Compound & Symmetry & Method & Result \\
\hline
Co10Ni5Pt4Ge & No. 123 & DFT (r2SCAN) & ΔHf -0.10 eV/atom \\
CdInTiF6 & No. 1 & r²SCAN+U & volume 18.9 Å3/atom \\
NiRh4Bi5 & No. 65 & r²SCAN+rVV10 & calculated density 12.02 g/cc; formation energy with respect to competing phases 194 meV/atom; E_coh 4.09 eV/atom; electronic DOS g(EF) 0.68 per eV per atom \\
Li3BiO4 & No. 136 & hybrid DFT (HSE06) & calculated band gap 2.67 eV \\